Calculated properties

Within rev-vdW-DF2//r²SCAN+rVV10, the etch step F2(g) → F (on a further Si) + F (on the site's own Ge), with the surface's Si-Ge and Ge-Si parted, and Si-Ge formed (the first reaction of F2 near the Ge-Ge back bond of (*Ge)(*Si)(*SiH)GeH) on (2×1)-reconstructed Si₀.₅Ge₀.₅(100) surface with each dimer atom terminated by one hydrogen atom (at a site with one Ge that starts bonded to H at 1.54, Si at 2.40, Si at 2.46 and Ge at 2.44 Å, 1.22 nm² cell) (remark: not checked against measurements; one random arrangement of the alloy) is found to have a reaction energy (from the separated reactants to the product) of -5.73 eV.